crystal, system, method, remark, result
clean Si(111)-2×2 with adatoms, "band of the rock of SiH3 bonded to Si (2 modes per cell) at the reacting site after the step SiH4(g) → SiH3* + H* (at an adatom and the nearest rest atom (bare Si and bare Si)), 1.5 nm² cell", rev-vdW-DF2, not checked against measurements; the product may have lower forms, "infrared intensity (per cell, field normal to the surface) 0.0 km/mol"
Al2O3 on Al0.25Ga0.75N(0001), O atom (bonded to 3 Al at 1.74 to 1.97 Å; 1.1 Å from the defect's centre; 4.7 Å into the amorphous Al2O3 from the interface at the N face (000-1) of Al0.25Ga0.75N) at an O vacancy (charge +2; 3.9 Å into the amorphous Al2O3 from the interface at the N face (000-1) of Al0.25Ga0.75N) in a stack, HSE06 ΔSCF, atoms' shifts narrowly missed their lab check; one small model of the interface; the glass has partly ordered; includes a wider rearrangement of the stack; atoms move off their sites, core-level O 1s binding-energy shift (relative to the mean line inside the amorphous Al2O3 without the defect) 1.18 eV